First-principles data

We ran PET-MAD-S 1.6 (machine-learned potential) on Mg3Hf2TaN6 [C2/m, no. 12] and found that its ΔHf is -1.56 eV per atom.
When a neutral sulfur monovacancy (site 4 of 10) in NbTi2Mo2S10 [Cm, no. 8] (30-atom supercell, elemental reference states) is calculated with r2SCAN+D3(BJ), the defect formation energy is 2.38 eV.
When a neutral carbon monovacancy (site 2 of 4) in MoSi3C4 [P1, no. 1] (32 atoms per supercell) is calculated with DFT (r2SCAN), the mean radial displacement of the defect's first coordination shell (positive outward) is -0.153 angstrom.
We ran DFT (r2SCAN) on a thin (11-20)-oriented layer of Mg3Pd (approx. thickness 12 Å, Au instead of the outermost Mg) and found that its work function φ is 4.55 eV.
When a neutral yttrium monovacancy (12-fold site) in Y3Ru3Zn8 [C2/m, no. 12] (28-atom supercell, elemental reference states) is calculated with r2SCAN+D3(BJ), the defect formation energy is 3.44 eV.
We ran DFT-LDA on a bismuth-on-germanium substitution (site 2 of 8) in SnSiGe2 [P3m1, no. 156] (1-in-24 replacement) (remark: doubtful: it includes the strain energy of another functional's geometry) and found that its energy of substitution is 1.14 eV.
When Ag9Cu [P4/m, no. 83] is calculated with EAM (force field) (remark: without LO-TO splitting), the highest phonon wavenumber at q = 0 (without LO–TO splitting) is 171 1/cm.
When the Sc2VC2 (110) surface [C2/c, no. 15] (9.1 Å thick layer) is calculated with WC, the specific surface energy is 2.51 J m-2.